triclinic SrCaYBiO6 (space group No. 2), wavelength: 589 / HSE / refractive index n at 589 nm from the HSE06 band structure: 1.99 / optical birefringence at a wavelength of 589 nm based on the HSE06 electronic structure: 0.020
orthorhombic Li2VF4 (space group No. 74), temperature: 300 / HSE / relative weight of the four-phonon channel in the scattering of phonons that carry heat, from HSE06-based Boltzmann transport at 300 K: 12.9 % / HSE06 BTE mean free path Λ50 at 50% thermal conductivity accumulation at 300 K: 13.8 nm